Simulation summary

[PET-OMat-S (machine-learned potential)] InGa₂AlAs₂P₂ (space group P2, no. 3): ΔH_mix relative to InGa₂AlP₄ (P4̄2m) and InGa₂AlAs₄ (P4̄2m) = 7.821 meV per atom